- intermetallic PdNiIn₂ (#11): GGA-PBE mean distance from the In site to its first shell of neighbours 2.793 Å
- ordered In₂S₁.₅Te₁.₅ (#12): r²SCAN+rVV10 mean distance from the In site to its first shell of neighbours 2.757 Å
- In4P3Cl3 (Cm): GGA-PBE mean distance from the In site to its first shell of neighbours 2.714 Å
- InBN₂ (#8): rVV10 (remark: doubtful: the result may have an error that comes from the set-up or the analysis) mean distance from the In site to its first shell of neighbours 2.276 Å
- In6N5P (Cm): GGA-PBEsol mean distance from the In site to its first shell of neighbours 2.197 Å
- ScInO3 (Cm): r²SCAN mean distance from the In site to its first shell of neighbours 2.158 Å
- indium oxide (In₂O₃) (#12): GGA-PBE mean distance from the In site to its first shell of neighbours 2.160 Å
- In₅BN₃P₃ (#8): GGA-PBEsol mean distance from the In site to its first shell of neighbours 2.342 Å
- InAlO3 (R3): GGA-PBE (remark: doubtful: the result may have an error that comes from the set-up or the analysis) mean distance from the In site to its first shell of neighbours 2.159 Å
- Ga3In3N4As2 (Cm): GGA-PBE mean distance from the In site to its first shell of neighbours 2.243 Å